Calculated properties

According to r²SCAN+rVV10, the etch step HBr(g) → Br (on 1 Mg) + H (on 1 O) (HBr splitting its H-Br bond, starting over Mg and O) on bare MgO(100) surface (cell area 1.41 nm²) has a ΔZPE of reaction (separated reactants → product) of 0.14 eV. According to rev-vdW-DF2, the dissociation of Al(acac)(CH₃)* into Al(CH₃)* and acac* on Al/Rh-terminated RhAl(110) (acac: acetylacetonate) (remark: this method missed its lab check) has a transition-state energy relative to the adsorbed reactant of 1.50 eV. At the r2SCAN meta-GGA level, an O atom (bonded to 3 In; to 3 In and 1 Ga without the defect; 3.95 Å from the defect) at an O vacancy (charge 0; the missing O was bonded to 3 In and 1 Ga; nearest metals In at 1.7 Å, In at 2.0 Å, Ga at 2.2 Å, In at 2.7 Å and Ga at 3.3 Å) in amorphous In-Ga-O with In:Ga = 2:1 (remark: not checked against measurements; a learned potential made the glass; includes a lasting rearrangement of the glass; with the core hole its sign may differ) shows an initial-state contribution to the O 1s binding energy shift from the average over O atoms in the defect-free film of -0.06 eV and an initial-state O 1s core-level binding energy shift relative to the same atom in the defect-free structure of 0.07 eV. At the r²SCAN+rVV10 level, Mg-doped wurtzite ZnO with Mg on 33.3% of cation sites ((0001) epitaxial film, biaxial strain of +2%, alloy modelled by one Zn₃₂Mg₁₆O₄₈ SQS, spatially uniform P reversal passing through hexagonal BN-like layers) shows a V‡ per cation site of 21.49 Å³, a transition-state c/a ratio of 1.377 and a calculated bandgap (at the transition state) of 2.33 eV.